At the r2SCAN+rVV10 level, OsPr6Br10 (P-1, triclinic) shows a vertical energy gap from the conduction band edge to the next band up of 0.32 eV, a minimum splitting between the top two valence bands near the VBM of 0.31 eV, a hole effective mass in the lightest direction of 2.70 mₑ, a highest hole effective mass in any crystal direction of 10.43 mₑ, a magnitude of the exchange splitting of the valence band edge of 0.07 eV and a separation ΔE between the top valence band and the next lower band at the hole band edge of 1.75 eV.